First-principles data

PBEsol run on Hg₂NCl (P6₃/mmc) finished: energy of formation = 0.09 eV/atom
LDA run on Co4Pt6Ni2CuAu3 (P1) (remark: doubtful: it includes the strain energy of another functional's geometry) finished: energy of formation = 0.06 eV/atom